| Formula | Case | Method | Remark | Result |
|---|---|---|---|---|
| m-hafnium oxide | S-In pair (S_O–In_Hf), charge +3, on the O site with 4 Hf at 2.14 to 2.25 Å, atom: In with 6 O at 2.04 to 2.46 Å and 1 S at 2.59 Å, part of the defect | r2SCAN ΔSCF | such values missed their lab check, which had only other elements | In 3d core-level shift with respect to In_Hf in the -1 charge state 0.88 eV; initial-state contribution to the In 3d core-level shift relative to substitutional In on the Hf site in charge state -1 1.07 eV; final-state screening term in ΔE_B(In 3d) relative to In_Hf(q = -1) -0.19 eV |
| amorphous multicomponent oxide with In, Ga and Zn cations in a mole ratio of 4:1:1 | In atom (neighbours O at 2.03, 2.09, 2.10, 2.20 and 2.27 Å; nearest metal Zn at 3.08 Å; 2.49 Å from the defect) at interstitial H (charge +1; as a hydroxyl; nearest metals In at 2.5 Å, In at 2.5 Å, In at 2.8 Å, In at 3.0 Å and In at 3.3 Å) | LAK ΔSCF on r2SCAN geometries | not checked against measurements; a learned potential made the glass; without the cell's charged background, about 0.2 eV higher per unit of positive charge | E_B(In 3d) − ⟨E_B(In 3d, defect-free film)⟩ 0.31 eV |
| amorphous multicomponent oxide with In, Ga and Zn cations in a mole ratio of 3:2:1 | In atom (with a share of the trapped electrons; neighbours O at 2.11, 2.12 and 2.17 Å; nearest metal In at 2.90 Å; 3.02 Å from the defect) at interstitial H (charge -1; as a hydroxyl; nearest metals Ga at 2.4 Å, In at 2.5 Å, In at 2.8 Å, In at 3.0 Å and In at 3.6 Å) | HSE06 ΔSCF on r2SCAN geometries | not checked against measurements; a learned potential made the glass; it may ionize in a larger cell; metals trap two of the electrons, and in HSE06 such forms are almost never as stable as charge +1; without the cell's charged background, about 0.2 eV higher per unit of positive charge | E_B(In 3d) − ⟨E_B(In 3d, defect-free film)⟩ -0.90 eV |
| amorphous multicomponent oxide with In, Ga and Zn cations in a mole ratio of 3:1:1 | In atom (with a share of the trapped electrons; neighbours O at 2.12, 2.13, 2.27 and 2.38 Å; nearest metal Ga at 2.76 Å; 1.62 Å from the defect) at an O vacancy (charge 0; the missing O was bonded to 2 In and 1 Ga; nearest metals In at 1.6 Å, Ga at 1.7 Å, In at 2.2 Å, In at 3.1 Å and Zn at 3.5 Å) | HSE06 ΔSCF on r2SCAN geometries | not checked against measurements; a learned potential made the glass | E_B(In 3d) − ⟨E_B(In 3d, defect-free film)⟩ -0.21 eV |